| Compound | Symmetry | Case | Functional | Remark | Result |
|---|---|---|---|---|---|
| Rb2NaRhBr6 | - | slab cut parallel to the (10-10) plane, ~13 Å thick, indexed on the ordered crystal's axes, outermost Rb replaced by Cs | sX-LDA | - | calculated bandgap energy 3.02 eV |
| CsRbI2Cl12 | R-3m, No. 166 | - | DD-RSH-CAM | - | photon energy at which the absorption coefficient reaches 10 μm⁻¹ 4.217 eV; reflectance R at λ = 589 nm 12.48 %; refractive index at 589 nm 2.093; extinction coefficient at 589 nm 0.000; refractive index at 193 nm 1.980; extinction coefficient at 193 nm 1.962 |
| CsK2CdF5 | Immm, No. 71 | neutral vacancy on the F sublattice (next to 1 Cd), 36-site supercell | DFT-HSE06 | - | calculated maximum bandgap in the neighbourhood of the Fermi energy 4.084 eV; calculated gap between the highest occupied and lowest unoccupied levels 1.312 eV; M_tot per cell 1 μB; maximum local spin moment 0.125 μB |
| Zr2Sn3Se10 | C2/m | neutral Zr interstitial, 30-atom cell | rVV10 | doubtful: it relaxed to a cell whose proportions differ from the given one's by over 8% | calculated gap between the highest occupied and lowest unoccupied levels 0.000 eV |